MACE-MPA-0 (machine-learned potential) run on BaSrRuSnO6 (No. 82) finished: ΔEf = -2.07 eV/atom
SCAN run on hafnium dioxide (HfO2) (No. 180) (remark: doubtful: it includes the strain energy of another functional's geometry) finished: ΔEf = -3.53 eV/atom; vs experiment: HfO2 (monoclinic, P21/c): formation enthalpy = -1144.7 kJ/mol (298 K)